First-principles data

1. C₃H₁₂AlN in R3m, No. 160, at 1 GPa: r2SCAN+D3(BJ) (remark: doubtful: two programs disagree under rVV10) hole mass (harmonic mean over directions) 3.240 m_e
2. Ca5Te4Se in C2/m: DFT-r2SCAN hole mass (harmonic mean over directions) 0.382 m_e
3. Ge₃SiC₄ in P-6m2, No. 187: rev-vdW-DF2 hole mass (harmonic mean over directions) 0.596 m_e
4. Cs₂InBr₅ in P4/mmm, No. 123, on the lattice of Cs2InCl5: DFT-r2SCAN (remark: doubtful) hole mass (harmonic mean over directions) 1.004 m_e
5. C₆Cl₄O₂ in P2₁/c, No. 14: rVV10 hole mass (harmonic mean over directions) 2.213 m_e
6. GeSb₄S₇ in P-3m1, No. 164: rev-vdW-DF2 hole mass (harmonic mean over directions) 0.357 m_e
7. BeMnS₂ in I-42d, No. 122, at 1.5 GPa: WC hole mass (harmonic mean over directions) 1.297 m_e, largest spin moment on one atom 3.787 μB
8. antimony pentachloride in P6₃/mmc, No. 194: TASK (remark: doubtful) hole mass (harmonic mean over directions) 5.316 m_e
9. CaMgSn₂P₄ in I-4, No. 82: EV93 hole mass (harmonic mean over directions) 0.535 m_e
10. AgZn2AlTe4 in I-42m: vdW-DF-cx hole mass (harmonic mean over directions) 0.216 m_e
11. CdSc₂SiO₆ in R3, No. 146: DFT-r2SCAN (remark: doubtful) hole mass (harmonic mean over directions) 3.498 m_e
12. Pb₂Cd₂SSe₃ in Cm, No. 8, at 1.5 GPa: WC hole mass (harmonic mean over directions) 0.436 m_e
13. cubic BaZrO3 in Pm-3m, -2% biaxial strain in the (110) plane: DFT-PBEsol hole mass (harmonic mean over directions) 1.240 m_e, energy relative to the unstrained cell 12.29 meV/atom, mean in-plane stress, positive in tension -6.962 GPa
14. W₄SeTe₇ in P3m1, No. 156: rSCAN (remark: doubtful) hole mass (harmonic mean over directions) 1.286 m_e
15. C8H12N4 in P-1, +1.2% uniaxial strain along [001]: rVV10 (remark: doubtful) hole mass (harmonic mean over directions) 7.515 m_e
16. GaSiP in R3m, No. 160: DFT-r2SCAN hole mass (harmonic mean over directions) 0.271 m_e, shear modulus (Hill average) 60.96 GPa, Young's modulus (Hill average) 148.9 GPa, elastic constant C11 176.3 GPa, elastic constant C12 52.11 GPa